- V5Ge3 (I4/mcm), face: (0 0 1): r2SCAN area-averaged γ of the equilibrium crystal shape (ECS) 1.93 J/m^2, dominant facet family's share of the equilibrium crystal shape (ECS) area 26 %, Wulff shape flatness 1.17, elongation of the equilibrium morphology 1, degree of sphericity of the equilibrium crystal habit 0.97, formation energy of a 5-nanometer particle -0.216 eV per atom
- Hf6Hg5C5 (P-3m1): r2SCAN area-averaged γ of the equilibrium crystal shape (ECS) 0.83 J/m^2, dominant facet family's share of the equilibrium crystal shape (ECS) area 60 %, Wulff shape flatness 2.94, elongation of the equilibrium morphology 1, degree of sphericity of the equilibrium crystal habit 0.72, formation energy of a 5-nanometer particle -0.571 eV per atom
- Ru2AlSi (Fm-3m): r2SCAN area-averaged γ of the equilibrium crystal shape (ECS) 2.31 J/m^2, Wulff shape flatness 1, elongation of the equilibrium morphology 1, degree of sphericity of the equilibrium crystal habit 0.93, formation energy of a 5-nanometer particle -0.520 eV per atom
- K2Th3As3S2 (I4/mmm), face: (0 0 1): r2SCAN+rVV10 area-averaged γ of the equilibrium crystal shape (ECS) 0.42 J/m^2, dominant facet family's share of the equilibrium crystal shape (ECS) area 58 %, Wulff shape flatness 2.8, elongation of the equilibrium morphology 1, degree of sphericity of the equilibrium crystal habit 0.72, formation energy of a 5-nanometer particle -1.468 eV per atom
- La3ThO6I (C2/m): r2SCAN area-averaged γ of the equilibrium crystal shape (ECS) 0.43 J/m^2, dominant facet family's share of the equilibrium crystal shape (ECS) area 37 %, Wulff shape flatness 1.35, elongation of the equilibrium morphology 1.37, degree of sphericity of the equilibrium crystal habit 0.81, formation energy of a 5-nanometer particle -3.549 eV per atom
- V9Hg2B16 (P-3m1): r2SCAN area-averaged γ of the equilibrium crystal shape (ECS) 1.05 J/m^2, dominant facet family's share of the equilibrium crystal shape (ECS) area 74 %, Wulff shape flatness 6.03, elongation of the equilibrium morphology 1, degree of sphericity of the equilibrium crystal habit 0.57, formation energy of a 5-nanometer particle -0.555 eV per atom
- Cd2Ti4N3 (P-3m1): r2SCAN area-averaged γ of the equilibrium crystal shape (ECS) 1.07 J/m^2, dominant facet family's share of the equilibrium crystal shape (ECS) area 43 %, Wulff shape flatness 1.86, elongation of the equilibrium morphology 1, degree of sphericity of the equilibrium crystal habit 0.81, formation energy of a 5-nanometer particle -1.233 eV per atom
- Al (aluminium) (Pm): r2SCAN area-averaged γ of the equilibrium crystal shape (ECS) 0.54 J/m^2, dominant facet family's share of the equilibrium crystal shape (ECS) area 55 %, Wulff shape flatness 2.47, elongation of the equilibrium morphology 1.07, degree of sphericity of the equilibrium crystal habit 0.75, formation energy of a 5-nanometer particle 0.163 eV per atom; vs experimental value: Al (Fm-3m): mean surface energy = 1.08 J/m² (polycrystal)
- AgRh2Se4 (C2/m): r2SCAN+rVV10 area-averaged γ of the equilibrium crystal shape (ECS) 0.86 J/m^2, dominant facet family's share of the equilibrium crystal shape (ECS) area 31 %, Wulff shape flatness 1.17, elongation of the equilibrium morphology 1.04, degree of sphericity of the equilibrium crystal habit 0.91, formation energy of a 5-nanometer particle -0.298 eV per atom
- KGaSiTe4 (P4/nbm): r2SCAN+rVV10 area-averaged γ of the equilibrium crystal shape (ECS) 0.26 J/m^2, dominant facet family's share of the equilibrium crystal shape (ECS) area 44 %, Wulff shape flatness 1, elongation of the equilibrium morphology 2.26, degree of sphericity of the equilibrium crystal habit 0.85, formation energy of a 5-nanometer particle -0.441 eV per atom
- ScNbO4 (scandium orthoniobate) (I-4m2): r2SCAN area-averaged γ of the equilibrium crystal shape (ECS) 0.91 J/m^2, dominant facet family's share of the equilibrium crystal shape (ECS) area 75 %, Wulff shape flatness 1, elongation of the equilibrium morphology 1.56, degree of sphericity of the equilibrium crystal habit 0.88, formation energy of a 5-nanometer particle -3.228 eV per atom
- TlAgUS3 (Cmcm): r2SCAN+rVV10 area-averaged γ of the equilibrium crystal shape (ECS) 0.49 J/m^2, dominant facet family's share of the equilibrium crystal shape (ECS) area 37 %, Wulff shape flatness 1.94, elongation of the equilibrium morphology 1.01, degree of sphericity of the equilibrium crystal habit 0.84, formation energy of a 5-nanometer particle -0.978 eV per atom